Simulation summary

B2 ScCu by r2SCAN+rVV10 → magnetization M 0.00 Bohr magnetons per atom
GdNi in Pm3̄m by r²SCAN (remark: the magnetic order is undecided) → magnetization M 0.00 Bohr magnetons per atom [expt.: GdNi (Cmcm): saturation moment per atom = 3.7 μB (bulk magnetization)]
TlInS₂ in R3̄m by PBE → ρ_calc 6.39 g/cc, E_compound − E_competing phases 18 meV/atom, cohesive energy E_c 3.14 eV atom⁻¹
Hf₆P₂N in C2/m by r²SCAN → ρ_calc 12.45 g/cc, E_compound − E_competing phases 20 meV/atom, cohesive energy E_c 6.70 eV atom⁻¹, density of states at the Fermi level 0.43 per eV per atom
Li₆LuSb₃ in R3̄m by r²SCAN → ΔE_f -0.83 eV atom⁻¹
Li2S in P4/nmm by HSE06 → computed E_gap 4.47 eV
NbReSi₄ in P4/mmm by r²SCAN → ΔE_f -0.39 eV atom⁻¹
Ca2VCl6 in R-3 by PBE → ρ_calc 2.12 g/cc, E_compound − E_competing phases 27 meV/atom, cohesive energy E_c 3.99 eV atom⁻¹
ZrCoH₃ in Cmcm by r²SCAN → computed E_gap 0.00 eV
LaRu₂Ge₂ in I4/mmm by r²SCAN → cell volume per atom 18.8 Å^3/atom
Bi₃O₄I in P4/mmm by r2SCAN+rVV10 → ρ_calc 8.97 g/cc, E_compound − E_competing phases 8 meV/atom, cohesive energy E_c 3.84 eV atom⁻¹
SrBC₂Br in P2₁ by r²SCAN → G 52 GPa, Young modulus 128 GPa
AgInOCl2 in Pmmn by r²SCAN → ρ_calc 4.92 g/cc, E_compound − E_competing phases 24 meV/atom, cohesive energy E_c 3.37 eV atom⁻¹
FeBr₂·2H₂O in C2/m by r2SCAN+rVV10 → magnetization M 0.00 Bohr magnetons per atom
NaSrSb in P6̄2m by r2SCAN+rVV10 → ρ_calc 4.09 g/cc, E_compound − E_competing phases -79 meV/atom, cohesive energy E_c 2.99 eV atom⁻¹
Mn₆Pd₆Ge₅ in P6̄2m by r²SCAN → ρ_calc 8.55 g/cc, E_compound − E_competing phases 23 meV/atom, cohesive energy E_c 4.12 eV atom⁻¹, density of states at the Fermi level 0.41 per eV per atom